Computed values

| formula | symmetry | case | functional | remark | smallest-magnitude principal value of the ¹⁷O hyperfine tensor [MHz] | ¹⁷O principal hyperfine coupling constant (middle by magnitude) [MHz] | largest-magnitude principal value of the ¹⁷O hyperfine tensor [MHz] | core-polarization contribution to the ¹⁷O isotropic hyperfine coupling constant [MHz] |
|---|---|---|---|---|---|---|---|---|
| monoclinic HfO2 | P21/c | Mg on Hf's site next to Ti on Hf's site, charge -1, spin 1/2, about C1 symmetry, nucleus: O with 2 Hf at 2.01 to 2.02 Å and 1 Mg at 2.09 Å, 2.7 Å from the atom with the most spin | HSE | this charge is never the stable one | -0.07 | 0.13 | -22.7 | 6.20 |